Simulation summary

[r2SCAN+rVV10] clean Si(100)-p(2×2) with buckled dimers, band of the symmetric Si-C stretch of CH3 bonded to Si (one mode per cell) at the reacting site after the step SiMe3(NMe2) → SiMe3* + NMe2*, 1.2 nm² per periodic cell (remark: not checked against measurements; the product may have lower forms): infrared intensity (per cell, field normal to the surface) = 3.1 km/mol
[PBEsol] aminated monoclinic HfO2(001), with 3.8 bridging NH2 and 3.8 bridging OH per nm², band of the O-H stretch of hydrogen-bonded OH bonded to two Hf (the lower in wavenumber of 2 such; one mode per cell) at the reacting site after the step N-H* + MoO2Cl2 → N-MoO2Cl* + HCl, 1.1 nm² cell (remark: not checked against measurements; the product may have lower forms; rough, from few k-points): infrared intensity (per cell, summed over both in-plane directions) = 4300 km/mol
[PBEsol] α-cristobalite SiO2(101) with 4.9 single silanols per nm², band of the bend of OH bonded to Si (mixed with the Si-O stretch of OH bonded to Si; motion of the slab's own bonds; the lower in wavenumber of 2 such; one mode per cell) at the reacting site before the step O-SiMe3* + Sn(NMe2)4 → O-Sn(NMe2)3* + SiMe3(NMe2) (earlier: SiMe3(NMe2) binds at O-H and loses NMe2 as HNMe2), 1.6 nm² cell (remark: not checked against measurements; rough, from few k-points): infrared intensity (per cell, summed over both in-plane directions) = 77 km/mol
[rev-vdW-DF2] clean Mo(110) surface, band of the symmetric Mo-C stretch of CH2 bonded to C and three Mo (mixed with the skeletal bend at Mo bonded to C and 10 Mo; one mode per cell) at the reacting site after the step Et* → CH2=CH2* + H* (earlier: Et is adsorbed alone), 1.1 nm² per periodic cell (remark: not checked against measurements; the product may have lower forms): infrared intensity (per cell, field normal to the surface) = 0.0 km/mol
[PBEsol] β-phase Si3N4 (0001) surface with areal densities of 6.0 NH2/nm² and 6.0 NH/nm², band of the bend of NH bonded to two Si (mixed with the antisymmetric Si-N stretch of NH bonded to two Si; the 2nd highest in wavenumber of 3 such; one mode per cell) at the reacting site after the step N-H* + B2H6 → N-B2H5* + H2, 1.5 nm² per periodic cell (remark: not checked against measurements; the product may have lower forms): infrared intensity (per cell, field normal to the surface) = 13 km/mol
[PBEsol] clean Ru(0001) surface, band of the skeletal bend at Ti bonded to three N and three Ru (one mode per cell) at the reacting site after the step Ti(NMe2)4 → Ti(NMe2)3* + NMe2*, 1.0 nm² per periodic cell (remark: not checked against measurements; the product may have lower forms): infrared intensity (per cell, field normal to the surface) = 0.0 km/mol
[PBEsol] amorphous Al2O3 with 7.2 OH per nm², band of the O-H stretch of OH bonded to two Al (the higher in wavenumber of 2 such; one mode per cell), 1.1 nm² cell (remark: not checked against measurements; one small patch, and a learned potential made the glass; rough, from few k-points): infrared intensity (per cell, summed over both in-plane directions) = 26 km/mol
[PBEsol] AlN(10-10) surface with each top-layer Al capped by one NH2 and each top-layer N by one H, band of the symmetric Si-C stretch of CH3 bonded to Si (mixed with the Al-N stretch of NH bonded to Al and Si; Si-N stretch of NH bonded to Al and Si; the lower in wavenumber of 2 such; one mode per cell) at the reacting site after the step N-H* + SiMe3(NMe2) → N-SiMe3* + HNMe2, 0.9 nm² per periodic cell (remark: not checked against measurements; the product may have lower forms; less sure, as it couples to atoms that were held; rough, from few k-points): infrared intensity (per cell, summed over both in-plane directions) = 84 km/mol
[PBEsol] bare (110) facet of GaAs, band of the rock of CH3 bonded to N (mixed with the umbrella of CH3 bonded to Si; the higher in wavenumber of 2 such; one mode per cell) at the reacting site after the step SiMe3(NMe2) → SiMe3* + NMe2*, 1.4 nm² per periodic cell (remark: not checked against measurements; the product may have lower forms): infrared intensity (per cell, field normal to the surface) = 1.8 km/mol
[PBEsol] amorphous InGaZnO4 slab bearing 6.9 OH per square nanometer of surface, band of the bend of OH bonded to two Zn (mixed with the bend of OH bonded to Ga and In; the lower in wavenumber of 2 such; one mode per cell) at the reacting site before the step O-H* + O-SiH2(NEt2)* → (O)2SiH2* + HNEt2 (earlier: SiH2(NEt2)2 binds at O-H and loses NEt2 as HNEt2), 1.2 nm² per periodic cell (remark: not checked against measurements; one small patch, and a learned potential made the glass): infrared intensity (per cell, field normal to the surface) = 0.2 km/mol
[r2SCAN+rVV10] hexagonal La2O3(0001) hydroxylated to 10.0 OH groups per nm², band of the antisymmetric Hf-O stretch of O bonded to Hf and three La (mixed with the antisymmetric La-O stretch of O bonded to Hf and three La; one mode per cell) at the reacting site after the step O-H* + O-HfCl3* → (O)2HfCl2* + HCl (earlier: HfCl4 binds at O-H and loses Cl as HCl), 1.2 nm² per periodic cell (remark: not checked against measurements; one of several forms of this termination; the product may have lower forms; less sure, as it couples to atoms that were held): infrared intensity (per cell, field normal to the surface) = 0.3 km/mol
[rev-vdW-DF2] hydroxylated wurtzite ZnO(0001), with 5.6 bridging OH per nm², band of the bend of OH bonded to Mo and Zn (mixed with the Mo-O stretch of OH bonded to Mo and Zn; the lower in wavenumber of 2 such; one mode per cell) at the reacting site after the step O-H* + MoO2Cl2 → O-MoO2Cl* + HCl, 1.1 nm² cell (remark: not checked against measurements; the slab has an unscreened polarization field; the product may have lower forms): infrared intensity (per cell, field normal to the surface) = 19 km/mol